| Compound | Symmetry | Case | Method | Remark | Computed band gap [eV] | lab value |
|---|---|---|---|---|---|---|
| YPdAl5 | P4/mmm | - | HISS+SOC | - | 0.00 | - |
| C15 Co2Zr | - | - | PBEsol+DMFT | - | 0.00 | - |
| GaZnCu2Te4 | Aem2, no. 39 | - | LDA | - | 0.00 | - |
| GaMoZrC | P3m1, no. 156 | - | r²SCAN | - | 0.00 | - |
| Ni4MnY2P3 | P-4m2, no. 115 | - | GGA-PBEsol | - | 0.00 | - |
| Hf2Ni3CuGa2 | P3m1 | - | GGA-PBEsol | - | 0.00 | - |
| Fe5Ga2Ge | I4/mmm | - | GGA-PBEsol | - | 0.00 | - |
| Ag2GeSSe2 | Cmc2_1, no. 36 | -1.2% biaxial strain parallel to (001) | r²SCAN | - | 0.39 | - |
| carbon bisulfide | Pnma, no. 62 | at a pressure of 1.5 GPa | rVV10 | - | 2.26 | - |
| krypton | Im-3m, no. 229 | - | DSH | - | 12.47 | Kr (solid, Fm-3m): band gap = 11.6 eV (single crystal) |
| HfPt2S2Se4 | P3m1 | -0.8% biaxial strain in the (0001) plane | HSE06+D3 | - | 0.82 | - |
| willemite-type zinc orthogermanate | - | -3% axial strain in the [0001] direction | AM05 | - | 2.21 | unstrained Zn2GeO4 (R-3): band gap = 4.68 eV |
| Al6Ru5 | Immm, no. 71 | - | HSE06 | - | 0.00 | - |
| Sr4Hf3RuO12 | P4/mmm | - | r²SCAN | - | 0.00 | - |
| Ni2GeS4 | Fd-3m | -1.5% biaxial strain in the (001) plane | vdW-DF3-opt1 | - | 0.00 | - |
| ytterbium dibromide | P-3m1, no. 164 | - | TM | 4f levels left out | 4.71 | - |
| ZrAs2O6F2 | P-3m1, no. 164 | - | GW (G₀W₀@HSE06) | - | 7.42 | - |
| Sc2MgO4 | Cmce, no. 64 | cell parameters taken from MgLu2O4 | HSE06 | - | 4.89 | - |
| SnTa2O6 | C2/c, no. 15 | -1% axial strain in the [010] direction | HSE06 | - | 3.10 | - |
| La2Te2HF | P-6m2, no. 187 | - | HSE06 | - | 2.23 | - |
| PX-phase PbTiO3 | I4/m | at 5 GPa | GW (G₀W₀@r2SCAN) | - | 3.90 | - |
| GdAg2In | Pm-3m | - | HISS | - | 0.00 | - |
| Ni2AuCuCo | P4mm, no. 99 | +0.8% biaxial strain parallel to (001) | HISS | - | 0.00 | - |
| PdK2 | P6/mmm, no. 191 | - | GGA-PBEsol | - | 0.00 | - |